| crystal | system | theory | remark | thermodynamically stable charge state across the entire band gap of Si [e] |
|---|---|---|---|---|
| Si dangling bond (backed by three O) with added Br near the interface of SiO2 on Si(001) | z = 3.1 Å into amorphous SiO$_{2}$, with z = 0 at interface 1 | r²SCAN | one site in one model; shallow levels aren't counted; a lower structure may be missing | 0.00 |
| interstitial H near the interface of Si2N2O on Si(001) | 4.3 Å into the amorphous Si2N2O from interface 2, bonded to 1 N at charge +1, bonded to 2 Si at charge -1 | HSE06 | one site in one model; shallow levels aren't counted | 1 |
| Si dangling bond (backed by two Si and one O) with added O near the interface of HfO2 on Si(001) | top interface HfO$_{2}$/Si(001), no. 1, 0.5 Å on the Si side | HSE06 | one site in one model; shallow levels aren't counted; a lower structure may be missing; the passivant also bonds to other atoms | -1 |
| regular Si atom (as a self-trapping site) near the interface of HfO2/SiO2 on Si(001) | 0.9 Å into the amorphous SiO2 from interface 3, the second interface of SiO2 with HfO2, at a site bonded to 4 O | r²SCAN | one site in one model; shallow levels aren't counted | 0.00 |